First-principles data

cubic gallium phosphide (GaP) (space group No. 216), primary P recoil, bonded to 4 Ga, 144-atom cell at 0 K, kicked along [1 0.08 0.09], 55° from pointing at a bonded neighbour, on a line that passes 1.4 Å from the Ga atom 4.3 Å ahead, one trajectory after a recoil of 15.7 eV by r2SCAN molecular dynamics => potential energy over the perfect crystal's (at 435.12 fs) 10.89 eV, potential energy over the perfect crystal's (at 654.26 fs) 10.24 eV